Calculated properties

| Compound | System | Theory | Remark | Segregation energy referenced to the identical defect in bulk Al2O3 (negative values favor segregation) [eV] |
|---|---|---|---|---|
| diffusion of the O self-interstitial along the (01-12) twin boundary in corundum Al2O3 | charge 0 | DD-PBE0 | the same calculation in r2SCAN missed its lab check | -0.82 |